crystal	system	theory	remark	conversion energy ΔE_conv [eV]
bare α-Al2O3(0001)	reaction Al* + GaCl3(g) → [1 Ga in Al's place]* + AlCl3(g) at a top Al atom (originally bonded to 3 O), 1.37 nm² cell	rev-vdW-DF2//r²SCAN+rVV10	not checked against measurements	1.19